Formula & Symmetry & Case & Functional & Remark & Result \\
\hline
Si(111), with one CH3 on each top Si atom & - & etch step (*Si)3Si(CH3) + H2O(g) → (*Si)2Si(CH3)(OH) + *SiH (H2O breaking the Si-Si back bond), 1.15 nm² cell & r2SCAN+rVV10 & - & length of the new Si-O bond in the product 1.69 Å; length of the new Si-H bond in the product 1.50 Å \\
cubic BAs (boron arsenide) & F-43m & Mn solute atom at an B lattice site, coherent TB on (111),, a rotation twin, charge -1 & r2SCAN & not checked against measurements & segregation energy (on the site nearest the fault plane, negative if bound, from the side of the polar fault on which the guest's energy is lower) -0.112 eV \\
Pca2_1 HfO2:(Y,Sc) with 6.25% Y and 6.25% Sc on the cation sublattice and 3.12% charge-compensating V_O on the O sublattice & - & stress-free, one quasi-random Hf28Y2Sc2O62 cell, uniform polarization reversal with the polar and spacer layers swapping roles & LDA & the same calculation in r2SCAN+rVV10 missed its lab check; real films switch at far lower fields & intrinsic coercive field from the path's steepest slope (forward) 8.4 MV/cm; intrinsic coercive field from the path's steepest slope (backward) 7.1 MV/cm \\
Al at the coincidence interface of Cu(111) with N-terminated WC-type TaN(0001) & - & one solute atom per 0.66 nm², matched at 4:3 surface cells, rotated by 30°, TaN strained by -0.6% and -0.6% & RPBE & not checked against measurements; an idealized interface, with no sites tried inside the TaN & segregation energy from a substitutional site in bulk Cu (negative if bound) (most stable site) -0.58 eV \\